Simulation summary

m-hafnia, F–Y defect pair (F_{O}–Y_{Hf}), charge +1, spin 1/2, on the O site with 3 Hf at a mean 2.08 Å, about C1 symmetry, nucleus: Hf with 7 O at 2.04 to 2.25 Å, 3.49 Å from the atom with the most spin | DD-PBE0 on HSE06 geometries (remark: the isotropic part lacks core polarization) | isotropic ¹⁷⁷Hf hyperfine coupling a -4.32 MHz | axial ¹⁷⁷Hf hyperfine coupling b (A∥ = a + 2b) -0.06 MHz